compound & space group & case & method & remark & result \\
\hline
hexagonal Ag16 Cd2 Na9 & P-62m, No. 189 & pair in the far arrangement & DFT (LDA) & - & density of states within about 0.4 eV of the Fermi level 0.270 states/eV per atom \\
orthorhombic palladium monogermanide & - & (010) facet, film thickness 3.6 Å & DFT-r2SCAN & - & density of states within about 0.4 eV of the Fermi level 0.512 states/eV per atom \\
PdAu4Cu3Sn4 & C2/m & neutral Sn-on-Cu antisite (site 1 of 3), 36-atom cell & r2SCAN+SOC & - & density of states within about 0.4 eV of the Fermi level 0.312 states/eV per atom \\
trigonal Pt1 S1 Se3 Zr1 & P3m1, No. 156 & neutral S antisite on the Se site (S(Se)) (site 2 of 3), 24-atom host supercell & DFT (LDA) & - & density of states within about 0.4 eV of the Fermi level 0.145 states/eV per atom \\
cubic Ga7 Li4 Pt4 Zn1 & Fd-3m, No. 227 & pair in the far arrangement & DFT-PBE & doubtful & density of states within about 0.4 eV of the Fermi level 0.240 states/eV per atom \\
half-Heusler MnPtSb & - & Sn at the Sb position (Sn(Sb)), site fraction 1/8 & LAK & - & density of states within about 0.4 eV of the Fermi level 0.327 states/eV per atom; spin polarisation near the Fermi level 37.19 %; net spin moment of the cell 32.67 μB; largest spin moment on one atom 4.184 μB \\
Ga2NAs & R3m & S substituting for As, 1 in 7 & DFT-PBEsol & - & density of states within about 0.4 eV of the Fermi level 0.116 states/eV per atom \\
rhombohedral ordered Sn0.4Si0.1Ge0.5 & R3m, No. 160 & N at the Ge position (N(Ge)) (next to 3 Ge and 1 Sn), N doping level: 20% & r2SCAN+D3(BJ) & - & density of states within about 0.4 eV of the Fermi level 0.227 states/eV per atom \\
fluorite-type cobalt disilicide & - & Mn at the Co position (Mn(Co)), site fraction 1/8 & DFT (LDA) & - & density of states within about 0.4 eV of the Fermi level 0.439 states/eV per atom; spin polarisation near the Fermi level -2.69 %; net spin moment of the cell 0.805 μB; largest spin moment on one atom 0.549 μB \\
rhombohedral Ni3 Pb1 S2 Sn1 & R-3m, No. 166 & Ga at the Pb position (Ga(Pb)), site fraction 1/4 & rev-vdW-DF2 & doubtful & density of states within about 0.4 eV of the Fermi level 0.513 states/eV per atom \\
HfTiSe4 & P-3m1 & Cl substituting for Se (next to 3 Hf), 25% Cl & rev-vdW-DF2 & - & density of states within about 0.4 eV of the Fermi level 0.453 states/eV per atom \\
cubic Al2 Ni1 Ru1 & Fm-3m, No. 225 & - & DFT-PBEsol & - & density of states within about 0.4 eV of the Fermi level 0.362 states/eV per atom \\